DFT results

Mg3ZnO4 (R-3m) was studied in DFT-HSE06 (remark: doubtful: it includes the strain energy of another functional's geometry), where its ΔE relative to Pm-3m equals 1.68 meV atom⁻¹.